{"formula": "tetragonal Hg2ZnTe3", "sg": "I4/mmm", "xc": "HSE06", "density of states within about 0.2 eV of the Fermi level [states/eV per atom]": 0.373}
{"formula": "monoclinic Ag8InSn2", "sg": "C2/m", "xc": "HSE03", "density of states within about 0.4 eV of the Fermi level [states/eV per atom]": 0.273}
{"formula": "tetragonal ScRu2GeSi", "sg": "I4mm", "xc": "SevenNet-0 (machine-learned potential)", "elastic constant C44 [GPa]": 17.75, "Poisson's ratio (Hill average)": 0.406, "longitudinal speed of sound in a polycrystal [km/s]": 5.262, "transverse speed of sound in a polycrystal [km/s]": 2.095, "elastic Debye temperature [K]": 276.6}
{"formula": "CuYS2", "sg": "P-4m2", "xc": "PET-OMat-S (machine-learned potential)", "remark": "doubtful: the cell is unstable against strain in DFT", "elastic constant C44 [GPa]": 0.39, "Poisson's ratio (Hill average)": 0.463}
{"formula": "Ga4In3P5As2", "sg": "R3m", "case": "+1.5% biaxial strain in the (0001) plane", "xc": "r2SCAN", "strain normal to the (0001) plane [%]": -0.727}
{"formula": "ZrSiC2", "sg": "P63mc", "xc": "GW (G₀W₀@PBEsol)", "computed smallest direct gap [eV]": 1.208}
{"formula": "rhombohedral Cd3HgZn4Se8", "sg": "R3m", "case": "at 6 GPa", "xc": "PBEsol", "remark": "doubtful: the gap is so narrow that the bands may be inverted", "mean electron mass [m_e]": 0.05}
{"formula": "trigonal ordered Hg0.25Zn0.75S", "sg": "P3m1", "case": "+2% biaxial strain in the (0001) plane", "xc": "HSE06", "computed smallest direct gap [eV]": 1.913, "hole mass (harmonic mean over directions) [m_e]": 0.506}
{"formula": "tetragonal Cu2PtNiAl4", "sg": "P4/mmm", "xc": "r2SCAN+rVV10", "density of states within about 0.4 eV of the Fermi level [states/eV per atom]": 0.225}
{"formula": "orthorhombic Si4CSn3", "sg": "Pmm2", "case": "+2% biaxial strain in the (001) plane, other dimensions held", "xc": "HSE06", "computed band gap [eV]": 0.00}
{"formula": "rhombohedral Nb3Ta2Mo2", "sg": "R-3m", "case": "on the lattice of Nb3Ru2Mo2", "xc": "PET-OMAD-S (machine-learned potential)", "bulk modulus [GPa]": 250}
{"formula": "rhombohedral LuBiO2", "sg": "R-3m", "xc": "HSE06", "density of states within about 0.2 eV of the Fermi level [states/eV per atom]": 0.096}